Computed values

DFT-PBEsol gives a single Cu adatom on Cu(111) with 25% of the surface-layer atoms replaced by Sb (remark: not checked against measurements; the added element's arrangement is assumed) a hopping barrier along the easiest diffusion direction of 0.307 eV and an exchange diffusion barrier with a surface atom of 0.782 eV.

DFT-PBEsol gives an isolated Cu adatom on Ru(0001) with 25% Sn in the top layer (remark: not checked against measurements; the added element's arrangement is assumed) a hopping barrier along the easiest diffusion direction of 0.600 eV.